Computed values

Within DFT-r2SCAN, a neutral Pd vacancy in ScPd6Bi (Fm-3m) is found to have a change in net magnetic moment per vacancy of 0.00 μB.